Compound & Space group & Case & Theory & Bader charge on Fe [e] & Atomic magnetic moment of iron [μ_B] & Trace of the relaxation volume tensor [Å³] & d_min(Fe-Pd) [Å] \\
\hline
Pd2Si & P-62m & Fe on Si's site, the lowest of the inequivalent sites & r²SCAN & 0.79 & 3.56 & 2.5 & 2.49 \\